Calculated properties

Calculations on Mn substituting for Al at the (211) twin boundary in θ-CuAl2 (areal solute density 1.36 atoms/nm²) with DFT (r2SCAN) (remark: may include another fault beside the boundary) yield a minimum Mn–Al separation of 2.62 Å, a minimum Mn–Cu separation of 2.63 Å, an extra boundary-normal displacement of the grains compared with the clean boundary (positive = expansion) of 0.00 Å and a μ(Mn solute) of 3.68 μB.
With DFT (r2SCAN), we obtain for L12 Al3Sc Σ5 (310)[001] STGB containing Mn substituted for Sc (areal solute density 0.95 atoms/nm²) a minimum Mn–Al separation of 2.75 Å, a minimum Mn–Sc separation of 3.44 Å, an extra boundary-normal displacement of the grains compared with the clean boundary (positive = expansion) of -0.06 Å and a μ(Mn solute) of 3.51 μB.